DFT results

At the r2SCAN+U level, IrMn₂O₆ (Pbcn, No. 60) shows a formation energy from the elements of -1.5 eV/atom. According to r2SCAN meta-GGA, TiSc₆Sr₇O₁₈(101̄0) surface (R3̄, No. 148) has a surface formation energy of 1.3 J/m².